First-principles data

* Mn2Co4PdPtNi8 [I-42m]: DFT-r2SCAN (remark: doubtful: it includes the strain energy of another functional's geometry) E_mix (ref. MnCo2PdNi4 and MnCo2PtNi4, both P-4m2) -2.250 meV atom⁻¹